DFT results

Compound, Space group, System, Method, Remark, Result
WMo2NbC4, Imm2, -, PBEsol+DMFT, -, largest lasting moment of a d shell in the paramagnet 0.101 μB; largest instantaneous moment of a d shell 1.705 μB; mass enhancement of the quasiparticles 1.046
Pd6Ga8Al, R-3, "neutral Ga_i defect, 30-site supercell", DFT (PBEsol), -, density of states within about 0.4 eV of the Fermi level 0.259 states/eV per atom
InAl4Sb5, Imm2, -, r2SCAN meta-GGA, -, lattice constant a 4.424 Å; lattice constant b 22.11 Å; lattice constant c 6.251 Å; density 4.516 g/cm³; mean distance to the nearest neighbour 2.688 Å; mean distance from Al to its 4 nearest neighbours 2.683 Å
Mg5In, C2/m, "Zn_Mg defect (site 3 of 3), sublattice concentration 1/45", DFT (PBEsol), doubtful, density of states within about 0.4 eV of the Fermi level 0.394 states/eV per atom
Co3PdNi4, R3m, -, DFT-LDA, -, density of states within about 0.4 eV of the Fermi level 1.381 states/eV per atom; spin polarisation near the Fermi level -56.87 %; largest spin moment on one atom 1.716 μB
RbNaCdO2, -, "slab cut parallel to the (001) plane, film thickness ~7 Å, plane indexed on the ordered lattice, Cs replacing the outermost Rb atoms", HSE06 hybrid DFT, -, computed band gap 2.6 eV
NbSn2(101) surface, I4/mcm, slab thickness = 6.5 Å, optPBE-vdW, "doubtful: the cells may differ in a second way, such as a distortion that only some of them made, so their differences needn't come from the stated change", work function 4.4 eV
TiSi2, P3212, "Ta substituting for Ti, 1 in 9", DFT (PBEsol), -, substitution energy 0.1 eV
La2Sb(100) surface, I4/mmm, slab thickness = 4.6 Å, WC, -, surface energy 1.0 J/m²
PtSbSe, P3m1, -, HSE06 hybrid DFT, -, density of states within about 0.4 eV of the Fermi level 0.337 states/eV per atom
VAu6Ag, P4/mmm, "neutral Au_V defect, 32-site supercell", HSE06 hybrid DFT, "doubtful: the cells may be in different spin or electronic states, so their differences needn't come from the stated change", density of states within about 0.4 eV of the Fermi level 0.291 states/eV per atom; largest spin moment on one atom 2.646 μB
KTaO3, Pm-3m, "Ir substituting for Ta, 1 in 7", optB88-vdW, -, net spin moment of the cell 2 μB; largest spin moment on one atom 0.943 μB
Cu4MnTe4, I-42m, -, DFT (PBEsol), -, lattice constant a 5.833 Å; lattice constant c 11.82 Å; density 6.765 g/cm³; mean distance to the nearest neighbour 2.532 Å; shortest distance between two atoms 2.509 Å
L12 Pu3Ga(111) surface, -, slab thickness = 5.1 Å, PET-OMat-S (machine-learned potential), not the ground state, surface energy 0.9 J/m²
MgPdNiO4, Imma, "Ir_Pd defect, sublattice concentration 1/4", BLYP, doubtful: it includes the strain energy of another functional's geometry, substitution energy -1.1 eV
In2Al2P3As, P3m1, -, DD-r2SCANH, -, computed widest gap near the Fermi level 2.354 eV; computed gap between filled and empty levels 2.354 eV
Pd2SbTe3, P-3, "Nb substituting for Sb, 1 in 6", LAK, doubtful: it includes the strain energy of another functional's geometry, substitution energy 1.1 eV
NbSn4S6Se4, P3m1, "Te substituting for Se (site 3 of 4), 1 in 12", r2SCAN+D3(BJ), "doubtful: the cells may differ in a second way, such as a distortion that only some of them made, so their differences needn't come from the stated change", density of states within about 0.4 eV of the Fermi level 0.176 states/eV per atom
SrAg5In(100) surface, I-4m2, slab thickness = 10.8 Å, vdW-DF-C09, -, work function 3.9 eV
CaLa2RhS4O2, P-1, -, r2SCAN meta-GGA, -, mean distance from S to its nearest neighbour 2.382 Å
Pb2HfZrO6, R-3, -, r2SCAN meta-GGA, -, hole mass (harmonic mean over directions) 0.727 m_e; median energy of the optical transitions 6.705 eV
Ti3O4, I4/mmm, "S_O defect (4-fold site), sublattice concentration 1/20", N12, -, density of states within about 0.4 eV of the Fermi level 0.458 states/eV per atom
Zn6STe5, Pm, "Cu_Zn defect (site 5 of 6), sublattice concentration 1/12", PET-MAD-S 1.6 (machine-learned potential), -, substitution energy 1.1 eV
Sn8Te5S3, Cm, -, GLLB-SC, -, hole mass (harmonic mean over directions) 0.455 m_e